Simulation summary

When an isolated Sn solute atom in Y2Ge5 (Pmmn, No. 59) is calculated with r²SCAN, the solution energy of Sn relative to its pure element is -0.07 eV, the solution energy of Sn at the solubility limit is -0.07 eV and the relaxation volume of the Sn solute is 7.6 Å^3.

When an isolated Sn solute atom in Zr2HfN (Cmc2_1, No. 36) is calculated with r²SCAN, the solution energy of Sn relative to its pure element is -0.06 eV, the solution energy of Sn at the solubility limit is 1.58 eV and the relaxation volume of the Sn solute is -1.0 Å^3.